Simulation summary

Formula, Symmetry, Case, observed, Method, Result
β-H2CdO2, -, -, "a = 3.49, c = 4.69 Å (C6 type (CdI2)), density 4790 kg/m³ (trigonal, 288 K)", rev-vdW-DF2, lattice constant a 3.545 Å; lattice constant c 4.611 Å; density 4.845 g/cm³; mean distance to the nearest neighbour 1.249 Å; mean spacing of the layers 4.611 Å
InGaAlN3, Imm2, -, -, GGA-PBEsol, lattice constant a 3.257 Å; lattice constant b 3.259 Å; lattice constant c 13.91 Å
SiC, R-3m, "Ga(Si) defect, 1 in 14", -, GGA-PBE, lattice constant a 3.102 Å; lattice constant c 16.12 Å; mean distance from the doped site to its 3 nearest neighbours 2.039 Å; change in volume per atom 0.969 %
Ti3NiO6, R3, "Co(Ti) defect (site 3 of 3), 1 in 12", -, GGA-PBE, lattice constant a 5.078 Å; lattice constant c 13.97 Å; mean distance from the doped site to its 6 nearest neighbours 2.114 Å; change in volume per atom -0.322 %